Simulation summary

PBEsol gives the band of the antisymmetric Ir-O stretch of O bonded to three Ir (8 modes per cell) on Ir(111), with a quarter layer of O in fcc hollows (2×2) (lateral cell size 1.0 nm²) (remark: such values missed their lab check in r2SCAN+rVV10) an intensity-weighted mean harmonic frequency of 397 cm⁻¹.

r2SCAN + Boltzmann transport with a constant relaxation time gives LuPtSi (space group Pnma) (after r2SCAN structural relaxation, unit cell with b < a < c) (remark: this method missed its lab check on Hall coefficients for a constant mean free path; so anisotropic that a polycrystal's value can lie far from the mean) a 295 K ordinary Hall coeff. (low field, B along a, − for electrons, + for holes) of 5.98 ×10⁻¹⁰ m³/C, a normal Hall coefficient at 295 K (low field along b, negative for n-type conduction) of 0.849 ×10⁻¹⁰ m³/C, an ordinary weak-field Hall coefficient at 295 K with the field along the c axis (negative for electron-like carriers) of 3.32 ×10⁻¹⁰ m³/C and a direction-averaged ordinary low-field Hall coefficient R$_H$ at 295 K (negative for electrons) of 3.38 ×10⁻¹⁰ m³/C.

ωB97M-V//ωB97X-D3(BJ) gives gaseous Mg(thd)2 (name: bis(2,2,6,6-tetramethyl-3,5-heptanedionato)magnesium) a proportion of C 2p character in the vertically ionised molecular orbital of 63 %, a proportion of O 2p character in the vertically ionised molecular orbital of 34 % and an RMS radius of the vertically ionized orbital of 1.7 Å.

HSE06 gives silicon-site chromium in β-silicon nitride (charge -2, spin 2, about Cs symmetry, nucleus: Si with 4 N at 1.66 to 1.75 Å, 3.11 Å from the atom with the most spin, mean of 2 alike) (remark: the isotropic part lacks core polarization) a ²⁹Si a$_{iso}$ of -8.37 MHz and an anisotropic part b of the silicon-29 hyperfine interaction (where A∥ = a + 2b) of -0.63 MHz.

ωB97M-V//ωB97X-D3(BJ) gives the gas-phase dissociative electron attachment e⁻ + RhH(PF3)4 → Rh(PF3)4⁻ + H (remark: not checked against measurements) a reaction threshold energy from thermochemistry at 0 K of -0.64 eV.

r2SCAN+rVV10 predicts that a Cl atom (bonded to Si; Cl-Si 2.19 Å) of intact adsorbed Si2Cl6 on InGaZnO$_4$ (amorphous, bare surface) (surface coverage 0.86 nm⁻²) (remark: one small patch, and a learned potential made the glass; at best metastable, as a reacted form is lower) has a vertical offset Δz from the highest non-H atom of the pre-adsorption surface of 1.4 Å.

HSE06 predicts that an oxygen divacancy in ferroelectric orthorhombic hafnium oxide (charge -1, spin 1/2, on the O site with 4 Hf at a mean 2.18 Å and the O site with 4 Hf at a mean 2.18 Å, about C1 symmetry, nucleus: Hf with 5 O at 2.04 to 2.26 Å, 3.26 Å from the atom with the most spin) (remark: this charge is never the stable one; the electron may be partly the host's own) has a N↑ − N↓ in the atom's Voronoi cell of 0.105 electrons, an integrated s spin density inside the atomic PAW sphere of 0.002 electrons, an atomic p spin population ρ$_p$ (PAW sphere) of 0.003 electrons and an atomic d spin population ρ$_d$ (PAW sphere) of 0.044 electrons.

PBEsol predicts that boron-site carbon in zinc-blende boron arsenide (neutral charge state with 1 unpaired electron) (remark: rough, as its electronic state depends on the k-points; sensitive to a small gap between the defect's levels) has a stretching force constant between carbon and each of its 4 nearest arsenic atoms of 5.2 eV/Å².

PBEsol on r2SCAN geometries predicts that Mo$_{\mathrm{i}}$ diffusion in tungsten disilicide (WSi$_2$) (space group I4/mmm) (remark: not checked against measurements; may not be converged with the cell's size) has a solution energy at the highest saddle point, relative to bulk Mo of 9.44 eV.

ωB97M-V/SMD//B3LYP-D4 gives the second intermediate in the aqueous cleavage of the Si-H bond of SiH2(GeH3)-H (a cluster model of SiGe) by OH⁻ (3 further explicit waters, etchant at 1 mol/L, associative path; at this point: with the bond broken and a new group on the center) a q$_{IAO}$(central Si) of 0.89 e, a charge of the departing H atom in the intrinsic atomic orbital basis of -0.51 e and a Wiberg bond index of the newly formed Si–O bond of 0.78.

r2SCAN on r2SCAN+rVV10 geometries predicts that the reaction Si-C + HBr → Si-Br + H-C of one molecule with one Si-C bond in non-crystalline SiBCN with 8 atom % H (represented by Si$_{28}$B$_{24}$N$_{54}$C$_8$H$_{10}$) (for one representative 1.96 Å Si–C bond, attacked Si coordinated by 3 N and 1 C, leaving C by 1 B and 3 Si, at 80°, 108° and 134° to the breaking bond) (remark: the same calculation in r2SCAN+rVV10 missed its lab check on reaction energies; the glass is a bond-switching model; other bonds change too; this glass's gap and easiest reactions may be those of defects; the molecule splits at another bond first) has an energy of reaction from the separated gas molecule and glass, negative when energetically favored of -1.27 eV.

LDA predicts that polar orthorhombic ZrO$_2$ (space group 29) with cation-site Al at 6.25% and compensating O vacancies on 1.56% of the O sublattice (Zr$_{30}$Al$_2$O$_{63}$ SQS (one configuration), (001) film, in-plane strain +2% biaxial, single domain, long axis labelled 1, polarization axis labelled 3 with its sense taken from the fluorite parent) (remark: not checked against measurements) has an effective d$_{33}$ of a film clamped by its substrate, along the film normal of -5.16 pm/V.

r²SCAN predicts that an interstitial iridium atom in zinc-blende gallium arsenide (overall spin moment 2 μB when the defect charge is +1, 1 μB when it is 0, metastable arrangement when it is +1) (remark: the spin is unsure; such energies were too low in their lab check) has a classical (Franck-Condon) emission energy for radiative electron capture at charge +1 of 0.54 eV and an E$_{opt}$ (vertical), hole photoionization to the valence band from charge +1 of 0.42 eV.

r2SCAN+rVV10 predicts that MoCl5 adsorbed on a full inhibitor layer of butanethiol (bound by BuSH + OH* → C4H9S* + H2O; 5.6 per nm²), less one molecule per cell, on Cu native-oxide surrogate, Cu$_2$O(100) with 5.6 bridging OH per square nanometer (lateral cell area: 1.43 nm²) (remark: not checked against measurements) has an energy change on adsorption of the intact molecule (negative if bound) of -1.71 eV.

LDA gives La- and Nb-codoped o-ZrO$_2$ (Pca2₁), La at 6.25% and Nb at 6.25% of the cation sublattice (stress-free, single Zr$_{28}$La$_2$Nb$_2$O$_{64}$ special quasirandom structure, collective polarization reversal through the nonpolar tetragonal intermediate) (remark: the same calculation in r2SCAN+rVV10 missed its lab check; probably an upper bound; real films switch at far lower fields) an intrinsic E$_c$ from the steepest slope of the path (forward) of 7.6 MV/cm and an ideal coercive field from the steepest point of the switching energy profile, backward of 8.2 MV/cm.

transition-state theory on rev-vdW-DF2//r2SCAN+rVV10 gives MoOF4 adsorbed on a full inhibitor layer of butanethiol (bound by BuSH → C4H9S* + ½ H2; 5.6 per nm²) on bare TiN(100) (1.78 nm² cell) (remark: not checked against measurements; its electronic state is in doubt; the adsorbed precursor is ionized, so this holds only at about one per cell; the reference layer relaxed to a lower form; with estimated vibrations) an Arrhenius activation energy of molecular desorption at 400 °C of 0.43 eV, a log10 of the first-order rate constant for molecular desorption in s⁻¹ at 250 °C of 11.7 and a log10 of the first-order rate constant for molecular desorption in s⁻¹ at 400 °C of 12.7.

r2SCAN+rVV10//PBE0-D3(BJ) predicts that the gas-phase reaction Hf(N(CH3)2)4 → Hf(N(CH3)2)3(CH3N) + CH3 (remark: not checked against measurements) has a 298 K enthalpy of reaction of 305.4 kJ mol⁻¹.

harmonic transition-state theory on optB88-vdW//rev-vdW-DF2 gives the reaction Ru(acac)2(CO)2* → Ru(CH3C(O)CC(CH3)O)(acac)(CO)2* + H* on Al-terminated RuAl(100) (acac: acetylacetonate) (remark: the same calculation in rev-vdW-DF2 missed its lab check on barriers; a bond is so stretched that an adsorbate may be little more than its pieces) a log10 of the site-normalized backward rate constant in s⁻¹ at unit coverages, 300 °C of -5.5.

a collision-limit estimate on ωB97M-V//PBE0-D3(BJ) predicts that the gas-phase reaction AlMe2Cl(NHMe2) → AlMe2Cl + HNMe2 (remark: not checked against measurements) has a log10 k$_∞$ (s⁻¹), upper bound, 200 °C of 4.1, a log10 k$_∞$ (s⁻¹), upper bound, 300 °C of 6.6 and a log10 k$_∞$ (s⁻¹), upper bound, 400 °C of 8.3.

r²SCAN predicts that monoclinic (P21/c) Hf0.5Zr0.5O2 with Ti on 6.25% of the cation sites (clamped to the polar phase's (111) plane at +2% biaxial strain, in its own lowest orientation, one quasi-random Hf15Zr15Ti2O64 cell) (remark: not checked against measurements) has a pseudocubic short-axis length of 4.951 Å, a second-longest pseudocubic lattice parameter of 5.127 Å and a longest pseudocubic lattice constant of 5.311 Å.

harmonic transition-state theory on optB88-vdW//rev-vdW-DF2 predicts that CH$_3$C(O)N(a) → CH$_2$C(O)N(a) + H(a) on the Cu(111) facet (remark: the same calculation in rev-vdW-DF2 missed its lab check on barriers) has a log₁₀ of the forward rate constant k$_f$ (s⁻¹) at 200 °C of -6.9, a log₁₀ of the forward rate constant k$_f$ (s⁻¹) at 300 °C of -3.6, a log₁₀ of the forward rate constant k$_f$ (s⁻¹) at 400 °C of -1.3 and a log10 of the site-normalized backward rate constant in s⁻¹ at unit coverages, 300 °C of 8.4.

PBE0-D3(BJ) predicts that gaseous Sc(dmae)3 (dmae: 2-dimethylaminoethoxo) has a shortest Sc-O bond length (center to ligand) of 1.968 Å, a longest Sc-O bond length, centre to ligand of 1.994 Å, a shortest Sc-N bond length (center to ligand) of 2.390 Å, a longest Sc-N bond length, centre to ligand of 2.623 Å, a partial charge on the central Sc from IAO population analysis of 1.35 e and a net atomic charge of the central scandium atom by Bader partitioning of 2.09 e.

optB88-vdW//rev-vdW-DF2 predicts that cyclo[C(CH$_2$CH$_3$)CH(O)CHCHCHCH]_ad + O_ad → cyclo[C(CH$_2$CH$_2$)CH(O)CHCHCHCH]_ad + OH_ad on the (10$\bar{1}$1) surface of Ru (remark: not checked against measurements) has an energy change of the surface reaction, each species adsorbed on its own of 0.33 eV.

ωB97M-V/SMD//B3LYP-D4 predicts that the second transition state of water attack on the SiGe model cluster SiH$_3$-GeH$_3$ in aqueous solution (Si–Ge cleavage pathway) (3 further explicit waters, in pure water, direct path with no adduct; at this point: 2 H transfers) has a q$_{IAO}$(central Si) of 1.01 e and a charge of the departing Ge atom in the intrinsic atomic orbital basis of -0.11 e.

rev-vdW-DF2//r2SCAN+rVV10 predicts that SiH2Cl2 adsorbed on GaN(0001), with OH on three in four of the top Ga atoms and H2O on the rest (coverage 0.95 per nm², reacted: split into SiOH3Cl (with OH from the surface, unbound) and Cl (on Ga), 1 Si-Cl bond opened) (remark: not checked against measurements; the slab has an unscreened polarization field; the surface is metastable, as it has a lower form; other products may be lower) has a ΔE$_{ads}$, reactive, from the gas phase (exothermic < 0) of -1.02 eV.

r2SCAN+rVV10 predicts that the band of the rock of CH2 bonded to C and S (mixed with the rock of CH3 bonded to C; one mode per cell) at the reacting site after the step EtSH → SEt* + H* (EtSH dissociates at a bond to H) on adsorbate-free Co(0001) (lateral cell size 0.8 nm²) (remark: the product may have lower forms) has a share of the assigned vibration in the band of 68 %.

r2SCAN+rVV10 predicts that the reaction O-H* + MoCl5 → O-MoCl4* + HCl at a full inhibitor layer of methanesulfonic acid (bound by MeSO3H + OH* → CH3SO3* + H2O; 3.6 per nm²) on a-Al$_2$O$_3$ with an OH site density of 7.2 sites/nm² (lateral cell area: 1.11 nm²) (remark: a surface atom is drawn up, over an unknown barrier; an unconfirmed saddle; one patch of a glass that a learned potential made; other bonds change too; the slab has a lower form) has a transition-state H–Cl distance (reacting atoms) of 1.53 Å, a transition-state Mo–O distance (reacting atoms) of 1.87 Å, a transition-state O–H distance (reacting atoms) of 1.24 Å and a transition-state Mo–Cl distance (reacting atoms) of 2.81 Å.

PBE0-D3(BJ)//ωB97X-D3(BJ) predicts that gaseous GeEt2 (name: diethylgermanium) (remark: not checked against measurements) has a vertical IE of 7.86 eV, an adiabatic IE of 7.43 eV, a vertical electron affinity of 0.56 eV, an adiabatic electron affinity of 0.67 eV and a negative-ion vertical detachment energy of 0.70 eV.

optB88-vdW//rev-vdW-DF2 gives the reaction NbCp2* → Nb(cyclo[CCHCHCHCH])(Cp)* + H* on Si-terminated NbSi2(10-12) (remark: this method puts whole depositions too far uphill) an energy change of the surface reaction, each species adsorbed on its own of -0.88 eV.

r2SCAN+rVV10 predicts that acetylacetone (enol) adsorbed on bare α-MoO3(010) (adsorbed as the whole molecule, 0.77 per square nanometre) has an adsorption energy E$_{ads}$ (negative = exothermic) of -0.46 eV.

RPBE ΔSCF on r2SCAN+rVV10 geometries predicts that a surface Rh atom (bonded to 9 Rh, and to N of the adsorbate; 0.1 Å above the adsorbate-free surface's top heavy atom; one of 4 alike) beside the adsorbed product of the step N2H4 → NH2* + NH2* (N2H4 dissociates at its N-N bond) on adsorbate-free Rh(111) (surface coverage 1.01 nm⁻²) (remark: the product may have lower forms) has an E$_B$(Rh 3d5/2) (E$_F$ = 0, calibrated to one experimental line) of 307.13 eV and a Rh 3d5/2 chemical shift referenced to the substrate's own Rh 3d5/2 line of -0.09 eV.

rev-vdW-DF2 gives cyclo[C(CHCH)CHCHCHCH]_ad + O_ad → cyclo[C(CCH)CHCHCHCH]_ad + OH_ad on the (110) surface of Mo a breaking C-H bond distance at the TS of 1.53 Å, a forming H-O bond distance at the TS of 1.24 Å, a modulus of the imaginary harmonic frequency of the transition structure on a rigid slab of 1506 cm⁻¹, a net charge on the adsorbate at the saddle point (Bader partitioning) of -2.59 e and a zero-point energy correction to the forward activation energy of -0.13 eV.